Simulation summary

We ran HISS on a C vacancy near the interface of nitridated SiO$_2$ with the polar faces of 4H-SiC (3.8 Å into the 4H-SiC from interface 1, the Si face, (0001), of 4H-SiC against nitrided SiO2) (remark: one site in one model; a metastable level in HSE06; the same calculation in HSE06 missed its lab check) and found that its transition level above valence band of 4H-SiC (0/-1) is 3.11 eV and its transition level above valence band of 4H-SiC (-1/-2) is 2.85 eV.